Simulation summary

According to HSE12s, the (11-20) surface of PbMn2O6 (P-31m) (4.9 Å film) (remark: not the ground state; doubtful: this k-mesh is coarse for a metal) has an electron affinity of 6.23 eV.